Computed values

With DFT-LDA, we obtain for Tl2SBr3Cl3 (Fmm2) an enthalpy of formation of -0.72 eV per atom.
With DFT (PBEsol), we obtain for RhCuTe₄ (P2/m) (under uniaxial strain of -0.8% in the [100] direction) a volume per atom of 23.6 A^3/atom.
Calculations on BaBeGeO4 (Cm) with DD-PBE0 yield a calculated minimum direct energy gap of 7.253 eV.
Calculations on AgInAl₃ (I4mm) with DFT (r2SCAN) yield a highest Γ-point phonon frequency of the simulation cell of 366.1 cm-1.